Calculated properties

formula, symmetry, system, functional, remark, result
ordered Ga0.5Al0.5As0.5Sb0.5, "P3m1, trigonal", -1% biaxial strain in the (0001) plane, PBE, -, E_strained − E_unstrained 2.128 meV per atom; mean in-plane stress σ∥ (positive = tensile) -1.234 GPa
IrCdSr3O6, "R-3c, rhombohedral", +1.6% biaxial strain in the (0001) plane, r2SCAN, doubtful, density of electronic states g(E) within roughly 0.4 eV on either side of the Fermi level 0.294 states/eV per atom; spin polarisation near the Fermi level -72.94 %
VTaTi2C4, "C2/m, monoclinic", -4.5% biaxial strain in the (001) plane, LAK, -, density of electronic states g(E) within roughly 0.2 eV on either side of the Fermi level 0.328 states/eV per atom
CuAu-ordered In0.5Ga0.5Sb, -, -, r2SCAN, without LO-TO splitting, ω_max(Γ) 197 cm^-1